DFT results

A Si atom occupying a Bi lattice site in monoclinic LaAu9Bi2 [C2/m] (1/6 substitution) was studied in HSE06 hybrid DFT, where its DOS near EF (about ±0.4 eV) equals 0.351 states/eV per atom.

Within HSE06 hybrid DFT, a Ni atom occupying a Rh lattice site in hexagonal Mg4IrRhSn2 [P-6m2] (1/4 substitution) is found to have a DOS near EF (about ±0.4 eV) of 0.261 states/eV per atom.

Within HSE06 hybrid DFT, monoclinic Mg15InCu4Ga4 [C2] is found to have a DOS near EF (about ±0.4 eV) of 0.325 states/eV per atom.

Within r2SCAN meta-GGA, neutral antisite Ta on the Se sublattice (next to 1 Sn and 2 Ta) in monoclinic HfTa2SnSe8 [P2/m] (36-atom simulation cell) is found to have a DOS near EF (about ±0.4 eV) of 0.273 states/eV per atom.

Within r²SCAN+rVV10, cubic Co5Se8 [F-43m] is found to have a DOS near EF (about ±0.4 eV) of 0.556 states/eV per atom.

triclinic Sr2Ni2As2N [P-1] was studied in WC, where its DOS near EF (about ±0.4 eV) equals 0.629 states/eV per atom.

Ge substituting for Al in TaPt6Al [P4/mmm] (1 in 4) was studied in optB86b-vdW, where its DOS near EF (about ±0.4 eV) equals 0.401 states/eV per atom.

A neutral Pd vacancy in rhombohedral Pt5Pd3 [R-3m] (32-atom simulation cell) was studied in vdW-DF-C09, where its DOS near EF (about ±0.4 eV) equals 1.561 states/eV per atom.

Within r²SCAN+SOC, neutral antisite Cu on the In sublattice in trigonal Y3Cu2In3 [P31m] (24-atom simulation cell) is found to have a DOS near EF (about ±0.4 eV) of 0.613 states/eV per atom.

rhombohedral Pd3C [R-3c] was studied in DFT (PBEsol), where its DOS near EF (about ±0.4 eV) equals 0.415 states/eV per atom.

Within r2SCAN meta-GGA, a neutral Al vacancy (4-fold site) in tetragonal Ti2CoAl2 [I4mm] (25-atom simulation cell) is found to have a DOS near EF (about ±0.4 eV) of 0.797 states/eV per atom.

Within HISS, a Cl atom occupying a C lattice site (next to 3 Al and 3 Zr) in rhombohedral Al4Zr2C5 [R-3m] (1/20 substitution) is found to have a DOS near EF (about ±0.4 eV) of 0.074 states/eV per atom.

Within DFT (PBEsol), a Fe atom occupying a Cu lattice site (site 2 of 5) in tetragonal Y2Cu7Al [P-4m2] (1/28 substitution) is found to have a DOS near EF (about ±0.4 eV) of 0.562 states/eV per atom, a spin polarization around the Fermi energy of -8.11 % and a largest local magnetic moment (spin contribution) of 2.430 μB.

A neutral N vacancy (site 1 of 2) in trigonal Y3Zr2N4 [P-3m1] (36-atom simulation cell) was studied in r²SCAN+SOC, where its DOS near EF (about ±0.4 eV) equals 0.421 states/eV per atom.

Li substituting for Pd (site 2 of 5) in HfPd12In3 [P4/mmm] (1 in 24) was studied in HISS, where its DOS near EF (about ±0.4 eV) equals 0.237 states/eV per atom.

Neutral interstitial H in cubic Ti2RuRh [Fm-3m] (32-atom simulation cell) was studied in DFT-LDA, where its DOS near EF (about ±0.4 eV) equals 0.909 states/eV per atom.